First-principles data

Task: estimate the r²SCAN+rVV10 result for the reaction MoF6 → MoF5* + F* at a full inhibitor layer of ethanol (bound by EtOH + OH* → C2H5O* + H2O; 5.4 per nm²) on amorphous Al2O3 with 7.2 OH/nm² (1.11 nm² cell) (remark: not checked against measurements; one patch of a glass that a learned potential made; the slab has a lower form).
Answer: change in transition-state energy due to the inhibitor (inhibited − uninhibited, most favorable site on each) 1.17 eV

Q: What does r²SCAN+rVV10 give for the reaction Hf(NMe2)4 → Hf(NMe2)3* + NMe2* (Hf(NMe2)4 = tetrakis(dimethylamido)hafnium) at a full inhibitor layer of acetic acid (bound by AcOH + OH* → C2H3O2* + H2O; 4.1 per nm²), less one molecule per cell, on amorphous MoO3 with 4.1 OH per nm² (a model of molybdenum's native oxide) (1.46 nm² cell) (remark: not checked against measurements; a structure isn't fully relaxed; from a constrained structure, not a true saddle; one patch of a glass that a learned potential made; the reference layer relaxed to a lower form)?
A: The change in transition-state energy due to the inhibitor (inhibited − uninhibited, most favorable site on each) is -0.05 eV.

Task: estimate the HSE06-D3(BJ)//r²SCAN+rVV10 result for the reaction MoO2Cl2 → MoO2Cl* + Cl* at a full inhibitor layer of butanethiol (bound by BuSH + F* → C4H9S* + HF; 4.2 per nm²), less one molecule per cell, on fluorine-functionalized amorphous HfO2 at a coverage of 6.7 F/nm² (1.19 nm² cell) (remark: not checked against measurements; an unconfirmed saddle; one patch of a glass that a learned potential made; the slab has a lower form).
Answer: change in transition-state energy due to the inhibitor (inhibited − uninhibited, most favorable site on each) 0.92 eV

Task: estimate the rev-vdW-DF2//r²SCAN+rVV10 result for the reaction Ru(tmm)(CO)3 → Ru(tmm)(CO)2* + CO* (Ru(tmm)(CO)3 = tricarbonyl(trimethylenemethane)ruthenium) at a full inhibitor layer of trichloro(propyl)silane (bound by Si(nPr)Cl3 → SiC3H7Cl2* + Cl*; 2.0 per nm²), less one molecule per cell, on clean Cu(111) (1.48 nm² cell) (remark: not checked against measurements; a higher saddle may lie on the way; the inhibitors move aside, over an unknown barrier).
Answer: change in transition-state energy due to the inhibitor (inhibited − uninhibited, most favorable site on each) -0.09 eV